DFT results

Task: estimate the DFT-LDA result for Mn6CN2 (P-31m) (at 10 GPa) (remark: doubtful: it relaxed to a cell whose proportions differ from the given one's by over 8%).
Answer: density of states within about 0.2 eV of the Fermi level 1.057 states/eV per atom and largest spin moment on one atom 0.000 μB